Calculated properties

| formula | space group | theory | result |
|---|---|---|---|
| PdNpTe | P63/mmc, #194 | DFT-PBE | net magnetic moment μ 1.64 μ_B/atom |
| LuZnSi | I41md, #109 | DFT-r2SCAN | calculated VBM–CBM gap 0.00 eV |
| uranium(V) oxide | Cmmm, #65 | r2SCAN+rVV10 | net magnetic moment μ 0.00 μ_B/atom |
| CaRu3B2 | P6/mmm, #191 | DFT-r2SCAN | net magnetic moment μ 0.28 μ_B/atom |